amorphous indium-zinc oxide (1:1 In:Zn), Zn atom (bonded to 4 O; to 5 O without the defect; 2.15 Å from the defect) at an O vacancy with one H 2.3 Å away (charge -1; as H on metal; the missing O was bonded to 1 In and 3 Zn; the metals nearest to the vacant site are In at 1.9 Å, Zn at 2.0 Å, Zn at 2.2 Å, Zn at 2.2 Å and In at 3.0 Å); r²SCAN (remark: such values missed their lab check; a learned potential made the glass; it may ionize in a larger cell; metals trap two of the electrons, and in HSE06 such forms are almost never as stable as charge +1; the sign means little, as η is near 1); quadrupole coupling C_Q of ⁶⁷Zn: 26.5 MHz; field-gradient asymmetry η: 0.98
amorphous indium-zinc oxide (1:2 In:Zn), Zn atom (bonded to 4 O at 1.95 to 2.14 Å), quenched structure 7, no defects; r2SCAN with semicore states (remark: such values missed their lab check; a learned potential made the glass); quadrupole coupling C_Q of ⁶⁷Zn: 25.1 MHz
amorphous multicomponent oxide with In, Ga and Zn cations in a mole ratio of 2:1:2, Zn atom (bonded to 4 O and 1 H; to 4 O without the defect; 2.12 Å from the defect) at an O vacancy with one H 2.1 Å away (charge -1; as H on metal; the missing O was bonded to 3 In and 1 Zn; the metals nearest to the vacant site are Zn at 1.7 Å, In at 1.7 Å, In at 2.1 Å, In at 2.6 Å and Zn at 3.6 Å); r²SCAN (remark: such values missed their lab check; a learned potential made the glass; it may ionize in a larger cell; metals trap two of the electrons, and in HSE06 such forms are almost never as stable as charge +1); quadrupole coupling C_Q of ⁶⁷Zn: 18.7 MHz; field-gradient asymmetry η: 0.85
amorphous gallium-zinc oxide (1:1 Ga:Zn), Zn atom (bonded to 4 O; 3.80 Å from the defect) at an O vacancy holding one H (charge -1; as H on metal; the missing O was bonded to 1 Ga and 2 Zn; nearest metals Zn at 1.5 Å, Zn at 2.1 Å, Ga at 2.7 Å, Ga at 2.9 Å and Ga at 3.4 Å); LAK on r2SCAN geometries (remark: such values missed their lab check; a learned potential made the glass; metals trap two of the electrons); quadrupole coupling C_Q of ⁶⁷Zn: -18.4 MHz
amorphous Ga-Zn oxide (Ga:Zn = 5:1), Zn atom (neighbours O at 1.99, 2.01, 2.04, 2.06 and 2.36 Å; nearest metal Ga at 2.97 Å; 3.09 Å from the defect) at interstitial H (charge +1; as a hydroxyl; nearest metals Ga at 2.4 Å, Ga at 2.4 Å, Ga at 2.5 Å, Ga at 2.9 Å and Zn at 3.1 Å); r²SCAN (remark: such values missed their lab check; a learned potential made the glass); quadrupole coupling C_Q of ⁶⁷Zn: 12.0 MHz; field-gradient asymmetry η: 0.23
amorphous In-Ga-Zn oxide (In:Ga:Zn = 2:1:3), Zn atom (bonded to 4 O; 3.91 Å from the defect) at an O vacancy with one H 2.6 Å away (charge -1; as H on metal; the missing O was bonded to 3 In and 1 Zn; the metals nearest to the vacant site are In at 1.8 Å, Zn at 2.3 Å, In at 2.3 Å, In at 2.6 Å and Zn at 2.8 Å); LAK on r2SCAN geometries (remark: such values missed their lab check; a learned potential made the glass; it may ionize in a larger cell; metals trap two of the electrons, and in HSE06 such forms are almost never as stable as charge +1); quadrupole coupling C_Q of ⁶⁷Zn: -16.2 MHz
amorphous multicomponent oxide with In, Ga and Zn cations in a mole ratio of 1:3:6, Zn atom (bonded to 4 O; 3.57 Å from the defect) at an O vacancy with one H 2.5 Å away (charge -1; as H on metal; the missing O was bonded to 1 Ga and 2 Zn; the metals nearest to the vacant site are Zn at 1.3 Å, Ga at 1.7 Å, Ga at 2.8 Å, Zn at 2.9 Å and Zn at 3.4 Å); HSE06 on r2SCAN geometries (remark: such values missed their lab check; a learned potential made the glass; metals trap two of the electrons, and in HSE06 such forms are almost never as stable as charge +1); quadrupole coupling C_Q of ⁶⁷Zn: -14.0 MHz
InGaZnO₄ quenched into the amorphous state at 270 K ps⁻¹, Zn atom (bonded to 4 O; 3.86 Å from the defect) at an O vacancy holding one H (charge -1; as H on metal; the missing O was bonded to 1 In, 1 Ga and 2 Zn; nearest metals Ga at 1.7 Å, Zn at 1.9 Å, In at 2.1 Å, Zn at 2.2 Å and Zn at 3.4 Å); r²SCAN (remark: such values missed their lab check; a learned potential made the glass; metals trap two of the electrons, and in HSE06 such forms are almost never as stable as charge +1); quadrupole coupling C_Q of ⁶⁷Zn: 25.4 MHz; field-gradient asymmetry η: 0.83
amorphous multicomponent oxide with In, Ga and Zn cations in a mole ratio of 1:3:2, Zn atom (bonded to 4 O; 3.90 Å from the defect) at interstitial H (charge +1; as a hydroxyl; nearest metals Ga at 2.3 Å, Ga at 2.4 Å, Zn at 2.5 Å, Zn at 2.9 Å and Ga at 3.1 Å); r²SCAN (remark: such values missed their lab check; a learned potential made the glass; includes a lasting rearrangement of the glass); quadrupole coupling C_Q of ⁶⁷Zn: -6.3 MHz; field-gradient asymmetry η: 0.89
amorphous gallium-zinc oxide (1:5 Ga:Zn), Zn atom (bonded to 4 O; 3.89 Å from the defect) at an O vacancy holding two H (charge 0; as two H on metals; the missing O was bonded to 1 Ga and 3 Zn; nearest metals Ga at 1.6 Å, Zn at 2.1 Å, Zn at 2.2 Å, Zn at 3.0 Å and Zn at 3.5 Å); LAK on r2SCAN geometries (remark: such values missed their lab check; a learned potential made the glass; includes a lasting rearrangement of the glass); quadrupole coupling C_Q of ⁶⁷Zn: 23.5 MHz
amorphous multicomponent oxide with In, Ga and Zn cations in a mole ratio of 1:1:4, Zn atom (bonded to 4 O; 3.29 Å from the defect) at interstitial H (charge -1; as a hydroxyl; nearest metals Zn at 2.5 Å, Zn at 2.5 Å, Zn at 2.5 Å, Zn at 2.8 Å and Ga at 3.2 Å); HSE06 on r2SCAN geometries (remark: such values missed their lab check; a learned potential made the glass; it may ionize in a larger cell; metals trap two of the electrons, and in HSE06 such forms are almost never as stable as charge +1); quadrupole coupling C_Q of ⁶⁷Zn: 18.8 MHz
amorphous In-Ga-Zn oxide (In:Ga:Zn = 1:1:2), Zn atom (neighbours O at 1.86, 1.89 and 1.96 Å; nearest metal Ga at 2.94 Å; 2.38 Å from the defect) at an O vacancy (charge +2; the missing O was bonded to 1 In and 2 Zn; nearest metals Zn at 2.0 Å, Zn at 2.4 Å, In at 2.7 Å, Ga at 3.1 Å and Ga at 3.5 Å); r²SCAN (remark: such values missed their lab check; a learned potential made the glass); quadrupole coupling C_Q of ⁶⁷Zn: 51.5 MHz; field-gradient asymmetry η: 0.49
amorphous indium-zinc oxide (1:5 In:Zn), Zn atom (with a share of the trapped electrons; neighbours O at 1.97, 1.98 and 2.09 Å; nearest metal Zn at 2.59 Å; 1.48 Å from the defect) at an O vacancy with one H 2.3 Å away (charge -1; as H on metal; the missing O was bonded to 1 In and 4 Zn; the metals nearest to the vacant site are Zn at 1.5 Å, Zn at 1.7 Å, Zn at 2.0 Å, Zn at 2.4 Å and In at 2.4 Å); LAK on r2SCAN geometries (remark: such values missed their lab check; a learned potential made the glass; it may ionize in a larger cell; metals trap two of the electrons, and in HSE06 such forms are almost never as stable as charge +1); quadrupole coupling C_Q of ⁶⁷Zn: 14.8 MHz; field-gradient asymmetry η: 0.22
amorphous In-Ga-Zn oxide (In:Ga:Zn = 5:1:6), Zn atom (bonded to 4 O at 1.90 to 2.07 Å) (the lower in coupling of 2 such), defect-free, quenched sample 5; LAK on r2SCAN geometries (remark: such values missed their lab check; a learned potential made the glass); quadrupole coupling C_Q of ⁶⁷Zn: -18.1 MHz
amorphous gallium-zinc oxide (1:2 Ga:Zn), Zn atom (bonded to 5 O; 3.64 Å from the defect) at an O vacancy holding one H (charge -1; as H on metal; the missing O was bonded to 1 Ga and 3 Zn; nearest metals Zn at 1.7 Å, Ga at 1.9 Å, Zn at 1.9 Å, Zn at 2.0 Å and Zn at 3.5 Å); LAK on r2SCAN geometries (remark: such values missed their lab check; a learned potential made the glass; it may ionize in a larger cell; metals trap two of the electrons, and in HSE06 such forms are almost never as stable as charge +1); quadrupole coupling C_Q of ⁶⁷Zn: 16.7 MHz
amorphous multicomponent oxide with In, Ga and Zn cations in a mole ratio of 1:2:1, Zn atom (bonded to 4 O at 1.90 to 2.04 Å), quenched structure 6, no defects; r2SCAN with semicore states (remark: such values missed their lab check; a learned potential made the glass); quadrupole coupling C_Q of ⁶⁷Zn: 25.6 MHz
amorphous multicomponent oxide with In, Ga and Zn cations in a mole ratio of 3:1:2, Zn atom (bonded to 4 O; 2.31 Å from the defect) at interstitial H (charge +1; as a hydroxyl; nearest metals Zn at 2.3 Å, Zn at 2.5 Å, Zn at 2.8 Å, Ga at 3.1 Å and Zn at 3.1 Å); LAK on r2SCAN geometries (remark: such values missed their lab check; a learned potential made the glass); quadrupole coupling C_Q of ⁶⁷Zn: 43.9 MHz
amorphous multicomponent oxide with In, Ga and Zn cations in a mole ratio of 4:2:3, Zn atom (bonded to 4 O; 2.55 Å from the defect) at an O vacancy with one H 3.4 Å away (charge -1; as H on metal; the missing O was bonded to 1 In, 1 Ga and 2 Zn; the metals nearest to the vacant site are In at 1.4 Å, In at 2.1 Å, In at 2.1 Å, Zn at 3.0 Å and Ga at 3.4 Å); HSE06 on r2SCAN geometries (remark: such values missed their lab check; a learned potential made the glass; metals trap two of the electrons, and in HSE06 such forms are almost never as stable as charge +1); quadrupole coupling C_Q of ⁶⁷Zn: 45.9 MHz
amorphous In-Ga-Zn oxide (In:Ga:Zn = 3:2:1), Zn atom (bonded to 3 O; to 4 O without the defect; 2.31 Å from the defect) at an O vacancy with one H 2.9 Å away (charge -1; as H on metal; the missing O was bonded to 1 In, 1 Ga and 2 Zn; the metals nearest to the vacant site are Ga at 1.7 Å, In at 1.9 Å, Zn at 2.2 Å, Zn at 2.3 Å and In at 3.6 Å); r²SCAN (remark: such values missed their lab check; a learned potential made the glass; it may ionize in a larger cell; metals trap two of the electrons, and in HSE06 such forms are almost never as stable as charge +1); quadrupole coupling C_Q of ⁶⁷Zn: 42.1 MHz; field-gradient asymmetry η: 0.74
amorphous In-Ga-Zn oxide (In:Ga:Zn = 2:3:1), Zn atom (bonded to 4 O; 2.65 Å from the defect) at interstitial H (charge -1; as a hydroxyl; nearest metals Zn at 2.3 Å, Zn at 2.4 Å, Ga at 2.5 Å, Ga at 2.6 Å and Zn at 2.7 Å); HSE06 on r2SCAN geometries (remark: such values missed their lab check; a learned potential made the glass; metals trap two of the electrons, and in HSE06 such forms are almost never as stable as charge +1); quadrupole coupling C_Q of ⁶⁷Zn: -12.0 MHz
amorphous In-Zn oxide (In:Zn = 1:3), Zn atom (bonded to 4 O; to 5 O without the defect; 3.93 Å from the defect) at an O vacancy with one H 4.1 Å away (charge -1; as H on metal; the missing O was bonded to 1 In and 3 Zn; the metals nearest to the vacant site are In at 1.4 Å, Zn at 1.8 Å, Zn at 2.1 Å, Zn at 2.7 Å and Zn at 3.3 Å); LAK on r2SCAN geometries (remark: such values missed their lab check; a learned potential made the glass; it may ionize in a larger cell; metals trap two of the electrons, and in HSE06 such forms are almost never as stable as charge +1; the sign means little, as η is near 1); quadrupole coupling C_Q of ⁶⁷Zn: -17.3 MHz
amorphous gallium-zinc oxide (2:1 Ga:Zn), Zn atom (bonded to 4 O; 3.72 Å from the defect) at an O vacancy with one H 3.0 Å away (charge -1; as H on metal; the missing O was bonded to 2 Ga and 2 Zn; the metals nearest to the vacant site are Ga at 1.1 Å, Ga at 1.7 Å, Zn at 2.5 Å, Ga at 3.2 Å and Zn at 3.4 Å); LAK on r2SCAN geometries (remark: such values missed their lab check; a learned potential made the glass; metals trap two of the electrons; includes a lasting rearrangement of the glass); quadrupole coupling C_Q of ⁶⁷Zn: -24.2 MHz
amorphous indium-zinc oxide (2:1 In:Zn), Zn atom (bonded to 4 O; to 5 O without the defect; 3.98 Å from the defect) at interstitial H (charge -1; as a hydroxyl; nearest metals In at 2.4 Å, In at 2.7 Å, In at 2.7 Å, In at 3.3 Å and In at 3.4 Å); r²SCAN (remark: such values missed their lab check; a learned potential made the glass; it may ionize in a larger cell; metals trap two of the electrons, and in HSE06 such forms are almost never as stable as charge +1; the sign means little, as η is near 1); quadrupole coupling C_Q of ⁶⁷Zn: -30.2 MHz; field-gradient asymmetry η: 0.96
amorphous indium-zinc oxide (5:1 In:Zn), Zn atom (bonded to 5 O at 1.92 to 2.14 Å), quenched structure 7, no defects; LAK on r2SCAN geometries (remark: such values missed their lab check; a learned potential made the glass; the sign means little, as η is near 1); quadrupole coupling C_Q of ⁶⁷Zn: -22.8 MHz